DFT results

At the RPBE + harmonic transition-state theory on rescaled r²SCAN geometries and vibrations level, B migration by the interstitial mechanism in NbSi2 (space group P6222) (in the fastest direction, within the (001) plane, under 1 bar each of B2H6 and H2, as if the solution stayed dilute and no compound formed) (remark: not checked against measurements) shows a log₁₀[Φ/(atoms m⁻¹ s⁻¹)] at 100 °C of -12.6 and a log₁₀[Φ/(atoms m⁻¹ s⁻¹)] at 400 °C of 5.4.
According to PW6B95-D3(BJ)//ωB97X-D3(BJ), the gas-phase silylation Ni(dmap)2 + Si2H6 → Ni(SiH3)(dmap) + SiH3OCH(CH2N(CH3)2)(CH3) (dmap: 1-dimethylamino-2-propoxide) (remark: not checked against measurements) has a H(products) − H(reactants) at 298 K of 50.1 kJ mol⁻¹.